Computed values

FePSe [Immm], lattice fixed to that of TiPSe by DFT-PBEsol -> mean nearest-neighbour distance 2.477 Å, mean Fe-site bond distance (CN = 9) 2.567 Å
lutetium copper silicide (LuCu$_2$Si) [Cmcm], lattice fixed to that of YCu$_2$Si by DFT-r2SCAN -> mean nearest-neighbour distance 2.574 Å, mean Lu-site bond distance (CN = 17) 3.146 Å
strontium niobium oxide (SrNb$_2$O$_6$) [P-31m], -2.4% biaxial strain in (0001), no Poisson relaxation by DFT-HSE06 -> mean nearest-neighbour distance 2.018 Å, minimum first-shell distance around Nb 1.958 Å, maximum distance from Nb to its first-shell neighbors 1.958 Å
PbSiN$_2$ [I-42d], lattice fixed to that of CaSiN$_2$ by DFT-HSE06 -> mean nearest-neighbour distance 1.904 Å, mean Pb-site bond distance (CN = 4) 2.529 Å
indium gallium sulfide (InGaS$_3$) [Cmc2$_1$], uniaxial [001] strain of +1%, laterally clamped by r2SCAN+D3(BJ) -> mean nearest-neighbour distance 2.333 Å, minimum first-shell distance around In 2.548 Å, maximum distance from In to its first-shell neighbors 2.682 Å
MgO [R3m], on the lattice of ZnO by DFT-r2SCAN -> mean nearest-neighbour distance 1.973 Å, mean Mg-site bond distance (CN = 4) 1.976 Å
strontium silver zinc phosphide (Sr$_3$Ag$_2$Zn$_2$P$_4$) [P-3m1], +2.4% biaxial strain in (10-10), no Poisson relaxation by DFT-r2SCAN -> mean nearest-neighbour distance 2.682 Å, minimum first-shell distance around Ag 2.499 Å, maximum distance from Ag to its first-shell neighbors 2.510 Å
W-Ru-Ag compound W$_4$Ru$_5$Ag [C2/m], lattice fixed to that of Nb$_4$Ru$_5$Ag by DFT-r2SCAN -> mean nearest-neighbour distance 2.632 Å, avg. 1NN shell distance (W site) 2.881 Å
titanium palladium nickel silicide (Ti$_2$PdNiSi$_4$) [Pm], uniaxial [010] strain of -3.6%, laterally clamped by DFT-r2SCAN -> mean nearest-neighbour distance 2.426 Å, minimum first-shell distance around Si 2.357 Å, maximum distance from Si to its first-shell neighbors 2.874 Å
BaZn2O3 [Immm], on the lattice of SrZn2O3 by DFT-PBEsol -> mean nearest-neighbour distance 2.089 Å, mean Ba-site bond distance (CN = 8) 2.709 Å
In$_3$Al$_4$AsBi$_6$ [R3m], lattice fixed to that of In$_3$Al$_4$AsSb$_6$ by DFT-r2SCAN -> mean nearest-neighbour distance 2.689 Å, mean Bi-site bond distance (CN = 4) 2.734 Å
PbMgSn2SeS3 [Cm], on the lattice of PbCdSn2SeS3 by DFT-PBEsol -> mean nearest-neighbour distance 2.718 Å, mean Mg-site bond distance (CN = 6) 2.714 Å
InBN$_2$ [P-6m2], lattice fixed to that of GaBN$_2$ by r2SCAN+rVV10 -> mean nearest-neighbour distance 1.689 Å, mean In-site bond distance (CN = 3) 1.689 Å
Ru-Co-Al compound RuCoAl$_2$ [P4/mmm], lattice fixed to that of FeCoAl$_2$ by DFT-PBEsol -> mean nearest-neighbour distance 2.453 Å, mean Ru-site bond distance (CN = 8) 2.453 Å
Ag$_2$HfS$_2$Se [C2/m], uniaxial [010] strain of +2%, laterally clamped by DFT-HSE06 -> mean nearest-neighbour distance 2.481 Å, minimum first-shell distance around Se 2.574 Å, maximum distance from Se to its first-shell neighbors 3.136 Å
palladium telluride (Pd$_8$Te) [I4/mmm], uniaxial [110] strain of +2.25%, laterally clamped by DFT-r2SCAN -> mean nearest-neighbour distance 2.792 Å, minimum first-shell distance around Pd 2.785 Å, maximum distance from Pd to its first-shell neighbors 2.877 Å